First-principles data

compound, symmetry, system, theory, VBM depth below vacuum [eV]
InGa5Te6, Cm, "sheet, 2 layers", LDA, 4.91